First-principles data

[optB88-vdW//r²SCAN+rVV10] bare tungsten(110), reaction [C6H6N]* + TaCl5 → Cl* + [C6H6N]TaCl4* at a full inhibitor layer of aniline (bound by aniline → C6H6N* + ½ H2; 2.7 per nm²), 1.48 nm² of surface per supercell (remark: not checked against measurements): reaction energy (from the separated reactants to the adsorbed products) = -1.18 eV
[transition-state theory on optB88-vdW//r²SCAN+rVV10] amorphous SiO2 with 4.1 OH per nm², reaction [C2H3O2]* + Mo(MeCp)(CO)2(NO) → [C2H3O2]Mo(MeCp)(CO)(NO)* + CO (Mo(MeCp)(CO)2(NO) = dicarbonyl(methylcyclopentadienyl)(nitrosyl)molybdenum) at a full inhibitor layer of acetic acid (bound by AcOH + OH* → C2H3O2* + H2O; 3.4 per nm²), 1.45 nm² cell, gas at 10 Pa (remark: not checked against measurements; from a constrained structure, not a true saddle; one patch of a glass that a learned potential made; the slab has a lower form; with estimated vibrations): Arrhenius activation energy of the reaction from the adsorbed state (250 °C) = 1.53 eV, log10 of the rate constant of the reaction from the adsorbed state in s⁻¹ (250 °C) = -1.9, log10 of the reverse rate constant in s⁻¹ (250 °C) = 11.6, log10 of the reaction probability per collision (250 °C) = -11.6
[transition-state theory on rev-vdW-DF2//r²SCAN+rVV10] TiN (100), bare, reaction [C6H5N]H* + TiBr4 → [C6H5N]TiBr3* + HBr at a full inhibitor layer of aniline (bound by aniline → C6H6N* + ½ H2; 4.5 per nm²), less one molecule per cell,, 1.78 nm² surface unit cell, gas-phase pressure of 10 Pa (remark: not checked against measurements; from a constrained structure, not a true saddle; the top may be a constrained point on the way into the layer; with estimated vibrations): log10 of the net rate per site in s⁻¹, ignoring competing reactions (250 °C) = -3.6, log10 of the net rate per site in s⁻¹, ignoring competing reactions (400 °C) = -3.0, log10 of the net rate per site in s⁻¹, ignoring competing reactions (550 °C) = -2.6
[r²SCAN+rVV10] bare copper(111), reaction [C4H9S]* + Co(CO)3(NO) → [C4H9S]Co(CO)2(NO)* + CO at a full inhibitor layer of butanethiol (bound by BuSH → C4H9S* + ½ H2; 6.1 per nm²), less one molecule per cell,, 1.48 nm² of surface per supercell: Bader charge of the reacting S atom at the transition state = -0.46 e, Bader charge of the reacting Co atom at the transition state = 0.70 e, Bader charge of the reacting C atom at the transition state = 0.89 e